Computed values

- dehydrated a-SiO2 surface carrying free OH groups (1.4 per nm²) alongside strained, exposed Si atoms, surface Si atom (bonded to 4 O, and to N of the adsorbate; 1.5 Å below the adsorbate-free surface's top heavy atom) beside intact adsorbed trisilylamine, adsorption density 0.69 nm⁻²: r²SCAN+rVV10 (remark: one small patch, and a learned potential made the glass; the surface is metastable, as it has a lower form; at best metastable, as a reacted form is lower) shortest Si–O bond 1.69 angstrom, max. Si-O bond distance 1.75 angstrom, Si(surface)-N(adsorbate) bond distance 1.90 angstrom